H-adsorbed ZrN(100) (θ = 19.1 H/nm², initially adsorbate-free surface), reaction 1/2 H2(g) → H(surface), 0.84 nm² cell | r2SCAN+rVV10 (remark: not checked against measurements; a rebuilt layer, which a real surface needn't reach) | mean reaction energy between zero coverage and this coverage -0.09 eV | interval-averaged reaction energy (coverage from 14.3/nm² to the current coverage) 0.03 eV